Computed values

HfZrO4 (hafnium zirconium oxide) in Pc, no. 7, (Si_Hf–C_O) defect complex, polar orthorhombic phase, Hf and Zr in alternate (001) planes, charge -1, spin 1/2, on the O site with 2 Hf and 2 Zr at a mean 2.19 Å, about C1 symmetry, nucleus: O with 2 Hf at 2.07 to 2.12 Å and 1 Zr at 2.14 Å, 4.39 Å from the atom with the most spin; HSE06 (remark: this charge is never the stable one); ¹⁷O Fermi contact term -8.85 MHz; ¹⁷O dipolar hyperfine coupling T (A∥ = a_iso + 2T) -2.25 MHz; ¹⁷O nuclear quadrupole coupling e²Qq/h 1.71 MHz; EFG asymmetry (Vxx − Vyy)/Vzz 0.45; local spin population from Voronoi analysis 0.013 electrons; s-orbital spin population in the atom's PAW sphere 0.001 electrons
β-Ga2O3 in C2/m, Be on Ga's site next to Zr on Ga's site, charge +1, spin 1/2, on the Ga site with 4 O at a mean 1.84 Å and the Ga site with 6 O at a mean 2.00 Å, about C1 symmetry, nucleus: O with 1 Be at 1.87 Å and 2 Ga at 2.11 Å, with the most spin; r2SCAN on HSE06 geometries (remark: in a test radical the isotropic part was over 25% off the all-electron value); ¹⁷O Fermi contact term -102 MHz; ¹⁷O dipolar hyperfine coupling T (A∥ = a_iso + 2T) -124 MHz
baddeleyite-type HfO2, (Ta_Hf–C_O) defect complex, charge 0, spin 1/2, on the O site with 4 Hf at a mean 2.20 Å, about C1 symmetry, nucleus: O with 4 Hf at 2.14 to 2.23 Å, 2.75 Å from the atom with the most spin; PBEsol on HSE06 geometries (remark: this charge is never the stable one); ¹⁷O Fermi contact term -4.23 MHz; ¹⁷O dipolar hyperfine coupling T (A∥ = a_iso + 2T) -3.74 MHz; ¹⁷O nuclear quadrupole coupling e²Qq/h -0.63 MHz; local spin population from Voronoi analysis 0.024 electrons
rutile (O2Ti), (H_i–Ga_Ti) defect complex, charge -1, spin 1/2, about C1 symmetry, nucleus: O with 3 Ti at 1.89 to 2.04 Å, 2.04 Å from the atom with the most spin; r2SCAN on HSE06 geometries (remark: in a test radical the isotropic part was over 25% off the all-electron value); ¹⁷O Fermi contact term 3.21 MHz; ¹⁷O dipolar hyperfine coupling T (A∥ = a_iso + 2T) -1.72 MHz
sinoite (N2OSi2), (C_N–B_Si) defect complex, charge -1, spin 1/2, about C1 symmetry, nucleus: O with 2 Si at 1.62 to 1.64 Å, 2.8 Å from the atom with the most spin; r2SCAN on HSE06 geometries (remark: in a test radical the isotropic part was over 25% off the all-electron value); ¹⁷O Fermi contact term -23.1 MHz; ¹⁷O dipolar hyperfine coupling T (A∥ = a_iso + 2T) -3.14 MHz
α-Al2O3 in R-3c, Pd on Al's site, charge 0, spin 1/2, about C1 symmetry, nucleus: O with 4 Al at 1.85 to 1.98 Å, 4.7 Å from the atom with the most spin; PBEsol on HSE06 geometries; ¹⁷O Fermi contact term -4.17 MHz; ¹⁷O dipolar hyperfine coupling T (A∥ = a_iso + 2T) -1.82 MHz; ¹⁷O nuclear quadrupole coupling e²Qq/h 2.58 MHz; local spin population from Voronoi analysis 0.011 electrons
rutile GeO2 in P42/mnm, no. 136, Cu_Ge center, charge +1, spin 2, about C2v symmetry, nucleus: O with 3 Ge at 1.89 to 1.90 Å, 3.43 Å from the atom with the most spin, mean of 4 alike; DD-PBE0 on HSE06 geometries; ¹⁷O Fermi contact term -0.71 MHz; ¹⁷O dipolar hyperfine coupling T (A∥ = a_iso + 2T) -1.40 MHz; ¹⁷O nuclear quadrupole coupling e²Qq/h 7.79 MHz; local spin population from Voronoi analysis 0.028 electrons
cubic Y2O3 in Ia-3, N on O's site next to interstitial H, charge -1, spin 1/2, about C1 symmetry, nucleus: O with 4 Y at 2.21 to 2.28 Å, 4.42 Å from the atom with the most spin; PBEsol on HSE06 geometries (remark: this charge is never the stable one); ¹⁷O Fermi contact term -13.0 MHz; ¹⁷O dipolar hyperfine coupling T (A∥ = a_iso + 2T) -2.87 MHz; ¹⁷O nuclear quadrupole coupling e²Qq/h -0.89 MHz; local spin population from Voronoi analysis 0.058 electrons